the gas-phase DI channel e⁻ + SiOClBr → 2e⁻ + SiClBr⁺ + O was studied in B2GP-PLYP-D3(BJ)//ωB97X-D3(BJ) (remark: not checked against measurements), where its thermochemical threshold energy at 0 K equals 14.78 eV.
gaseous MoBr(CO)4 (name: bromotetracarbonylmolybdenum) was studied in ωB97M-V//ωB97X-D3(BJ) (remark: a ground state's spin is unsure), where its change in the cation's energy on relaxing from the neutral's geometry equals -0.45 eV.
B_Al at the 180° (10-10) domain wall in wurtzite AlN (IDB* zigzag inversion boundary, net charge 0 on the defect, defect density on the wall 1 per 185 Å², wall moving as a whole flat front) was studied in HSE06 on r²SCAN+rVV10 geometries (remark: not checked against measurements), where its barrier for the wall to step through the defect (easier direction) equals 5.593 eV, its barrier for the wall to step through the defect (harder direction) equals 5.667 eV, its highest overall climb for the wall to pass the defect (easier direction) equals 6.116 eV, its highest overall climb for the wall to pass the defect (harder direction) equals 6.116 eV and its barrier for the same area of wall without the defect equals 5.947 eV.
Within HSE06-D3(BJ)//r²SCAN+rVV10, 1,3-diisopropylimidazol-2-ylidene adsorbed on amorphous Si3N4 film surface with NH2 and NH site densities of 4.3 and 4.3 nm⁻², respectively (2.33 nm² supercell) (remark: not checked against measurements; one patch of a glass that a learned potential made; the slab has a lower form) is found to have a molecular adsorption energy (negative if bound) of -1.21 eV.
C (space group Fd-3m) ((111)[11-2] shear superimposed on a constant hydrostatic tensile stress of 2 GPa, other stress components relaxed, stress and strain relative to the hydrostatic state) was studied in HSE06 on r²SCAN geometries (remark: on a coarse k-mesh that may miss the band edges), where its band gap (at r2SCAN's highest stress) equals 0.00 eV.
Within HSE06 on r²SCAN geometries, an O atom (bonded to 1 In, 2 Ga and 1 Zn; 3.75 Å from the defect) at interstitial H (charge -1; as a hydroxyl; nearest metals In at 2.3 Å, Ga at 2.5 Å, In at 2.5 Å, Ga at 2.8 Å and Zn at 3.0 Å) in amorphous InGaZnO4 (cooled at 3 K/ps) (remark: such values missed their lab check; a learned potential made the glass; metals trap two of the electrons, and in HSE06 such forms are almost never as stable as charge +1) is found to have a quadrupole coupling C_Q of ¹⁷O of 4.81 MHz.
Within r²SCAN-D4//ωB97X-D3(BJ), the gas-phase dissociation InMe2(NH3) → InMe2 + NH3 (remark: not checked against measurements) is found to have a bond dissociation energy at 0 K of 0.53 eV.
Se incorporated on the O sublattice in alpha-Al2O3 (overall spin moment 0 μB when the defect charge is +6, 1 μB when it is +5) was studied in DD-r²SCAN (remark: it has rearranged away from the named sites; an unsure charge correction; one vibration describes it poorly; such barriers missed their lab check, and real ones can be far lower), where its classical capture barrier from the configuration-coordinate curves (hole capture at charge +5) equals 0.11 eV.
A pair of substitutional silicon (replacing aluminum) and interstitial oxygen atoms in Al (space group Fm-3m) (supercell size: 108 sites) was studied in r2SCAN, where its Si-O distance (in the most stable configuration found) equals 3.29 Å.
Within PBEsol ΔSCF on r²SCAN+rVV10 geometries, a surface Ru atom (bonded to H and 9 Ru; level with the adsorbate-free surface's top heavy atom; one of 6 alike) beside reacted PH3 (split into P (on Ru) and 3 × H (on Ru)) on clean Ru(0001) surface (coverage = 0.99/nm2) (remark: its lab check passed, but had no case like this; other products may be lower) is found to have a core-level Ru 3d5/2 binding energy (from the Fermi level, calibrated to one measured line) of 279.71 eV and a core-level Ru 3d5/2 binding-energy shift (relative to the substrate's own line) of -0.28 eV.
O vacancy in the vicinity of the a-InGa3Zn2O8/a-Al2O3 interface (at a depth of 3.2 Å in amorphous Al2O3 from interface 1, 4-fold coordinated by Al) was studied in HSE06 (remark: one site in one model; one charge is only metastable; this method missed its lab check), where its transition level above valence band of amorphous InGa3Zn2O8 (+1/0) equals 3.90 eV, its transition level below conduction band of amorphous InGa3Zn2O8 (+1/0) equals -1.04 eV, its transition level above valence band of amorphous Al2O3 (+1/0) equals 3.58 eV and its transition level below conduction band of amorphous Al2O3 (+1/0) equals 1.85 eV.
a 6-atom Ru cluster on bare monoclinic HfO2(-111) (lowest form found, unreacted with the surface) was studied in rev-vdW-DF2 (remark: the same calculation in r2SCAN+rVV10 missed its lab check; rests on an intact structure that is metastable against reacting with the surface), where its binding energy per atom against isolated adatoms (positive if bound) equals 1.93 eV and its energy to detach one atom as an isolated adatom equals 2.77 eV.
the gas-phase dissociative ionization e⁻ + Si(tBu)Cl3 → SiCl3⁺ + tBu + 2 e⁻ was studied in PBE0-D3(BJ)//ωB97X-D3(BJ) (remark: not checked against measurements), where its thermochemical threshold energy at 0 K equals 11.39 eV.
A free-standing (010) slab, 0.67 nm thick, of NiSi (space group Pnma) (4 atomic layers thick, top surface covered by an ordered hydrogen overlayer at 3.5 atoms nm⁻²) was studied in RPBE on rescaled r²SCAN geometries, where its density of states at the Fermi level (per atom of the conductor) equals 0.374 states/(eV atom).
Within r²SCAN with HSE06 band edges, interstitial P in zinc-blende CdS (space group F-43m) (remark: a lower state may be missing; a further charge may be stable) is found to have a highest stable charge of 3 e and a lowest stable charge of -1 e.
Within PBEsol on HSE06 geometries, the Zn–H complex (Zn_{Si}–H_{i}) in Si-I (charge 0, spin 1/2, about C1 symmetry, nucleus: Si with 3 Si at 2.32 to 2.35 Å and 1 Zn at 2.39 Å, with the most spin) (remark: probably depends on the cell's size; the isotropic part lacks core polarization) is found to have an isotropic ²⁹Si hyperfine coupling a of -29.5 MHz and an axial ²⁹Si hyperfine coupling b (A∥ = a + 2b) of -14.3 MHz.
Ni2BaSi2 (space group Cmcm) (DFT-r2SCAN optimised structure, b0 < a0 < c0) was studied in HSE06, where its ballistic conductance per area (across the (001) plane) equals 0.264 ×10¹⁵ S/m², its ballistic conductance per area (across the (100) plane) equals 0.251 ×10¹⁵ S/m², its ballistic conductance per area (across the (010) plane) equals 0.279 ×10¹⁵ S/m², its ballistic conductance per area (across the (110) plane) equals 0.268 ×10¹⁵ S/m², its ballistic conductance per area (across the (101) plane) equals 0.274 ×10¹⁵ S/m² and its ballistic conductance per area (across the (011) plane) equals 0.305 ×10¹⁵ S/m².
Within r2SCAN, Ta5N6 (space group P63/mcm) is found to have a mean Bader charge of Ta of 2.05 e and a mean Bader charge of N of -1.71 e.
Within r²SCAN+rVV10, wz-GaN with a cation-site Gd concentration of 16.7% ((0001) film, εxx = εyy = +2%, single SQS cell (Ga40Gd8N48)) is found to have a mean Bader charge of Ga of 1.63 e, a mean Bader charge of Gd of 1.92 e and a mean Bader charge of N of -1.68 e.
Within transition-state theory with Eckart tunneling on ωB97M-V//ωB97X-D3(BJ), the gas-phase abstraction Ir(EtCp)(cod) + H → Ir(cyclo[C(CH2CH2)CHCHCHCH])(cod) + H2 (cod: 1,5-cyclooctadiene) (remark: not checked against measurements) is found to have a log10 of the reaction probability per collision (100 °C, high-pressure limit) of -7.5, a log10 of the reaction probability per collision (200 °C, high-pressure limit) of -6.5, a log10 of the reaction probability per collision (300 °C, high-pressure limit) of -5.8 and a log10 of the reaction probability per collision (400 °C, high-pressure limit) of -5.3.
Within PBEsol + Landauer transport, the Σ33 (554)[1-10] symmetric tilt grain boundary in bcc Nb (remark: the same calculation in r2SCAN missed its lab check) is found to have a specific resistance of 0.516 fΩ m², a mean electron reflection probability of 49.4 % and a Landauer conductance per area of 0.9577 ×10¹⁵ S/m².
Within LAK ΔSCF on r²SCAN geometries, an O atom (of a hydroxyl; neighbours Ga at 1.88 Å (which has 4 O), Ga at 2.08 Å (5 O); H at 0.977 Å; 0.98 Å from the defect) at interstitial H (charge +1; as a hydroxyl; nearest metals Ga at 2.4 Å, Ga at 2.5 Å, Ga at 2.5 Å, Ga at 2.7 Å and Ga at 2.8 Å) in amorphous Ga2O3 (remark: a learned potential made the glass; without the cell's charged background, about 0.2 eV higher per unit of positive charge) is found to have a core-level O 1s binding-energy shift (relative to its element's mean in the defect-free film) of 1.02 eV.
gaseous Si(NMe2)3(OH)⁺ (doublet, cation of: tris(dimethylamino)(hydroxy)silane) was studied in ωB97X-D3(BJ), where its zero-point energy equals 7.197 eV.
O vacancy in the vicinity of the a-In3GaZn2O8/a-HfO2 interface (0.5 Å into the amorphous In3GaZn2O8 from interface 2, total charge +2, reaction: H in the O vacancy + H on a nearby anion → the vacancy + H2) was studied in r2SCAN (remark: one path at one site in one model; only H's modes are counted, with one too many at the saddle; not checked against measurements), where its zero-point correction to the forward barrier (with hydrogen) equals -0.074 eV, its zero-point correction to the forward barrier (with deuterium) equals -0.052 eV, its zero-point correction to the reverse barrier (with hydrogen) equals -0.017 eV, its zero-point correction to the reverse barrier (with deuterium) equals -0.012 eV, its zero-point correction to the reaction energy (with hydrogen) equals -0.057 eV and its zero-point correction to the reaction energy (with deuterium) equals -0.040 eV.